Computed values

At the DFT (r2SCAN) level, clean, atomically flat CsCl-type OsSi(110) surface (primitive surface unit cell) (remark: not checked against measurements) shows an electron band-switching probability on reflection of 0.31. At the DFT (r2SCAN) level, Al-terminated D513 Ni2Al3(0001) with a flat, clean surface (cleaved so that the top layer lies 1.00 Å above the next layer, (Ni), 1×1 cell) (remark: not checked against measurements) shows an electron band-switching probability on reflection of 0.11. According to DFT (r2SCAN), Si-terminated fluorite CoSi2(100) with a flat, clean surface (primitive surface unit cell) (remark: not checked against measurements; the bare face reconstructs in a wider cell) has an electron band-switching probability on reflection of 0.09. At the DFT (r2SCAN) level, D022 Al3Nb(112) with a flat, clean surface (primitive surface unit cell) (remark: not checked against measurements) shows an electron band-switching probability on reflection of 0.09. At the DFT (r2SCAN) level, C40 TaSi2(0001) with a flat, clean surface (primitive surface unit cell) (remark: not checked against measurements) shows an electron band-switching probability on reflection of 0.08. At the DFT (r2SCAN) level, bare, flat fcc Al(111) surface (primitive surface unit cell) (remark: not checked against measurements) shows an electron band-switching probability on reflection of 0.03. According to DFT (r2SCAN), pristine, atomically flat bcc W(100) (primitive surface unit cell) (remark: not checked against measurements; the bare face reconstructs in a wider cell) has an electron band-switching probability on reflection of 0.36. According to DFT (r2SCAN), bare, flat fcc Cu(210) surface (primitive surface unit cell) (remark: not checked against measurements) has an electron band-switching probability on reflection of 0.00.